Calculated properties

Calculations on zirconium titanium palladium silicide (ZrTiPd2Si4) in Pm (-2% biaxial strain in the (100) plane) with LDA yield a density of states within about 0.2 eV of the Fermi level of 0.322 states/eV per atom.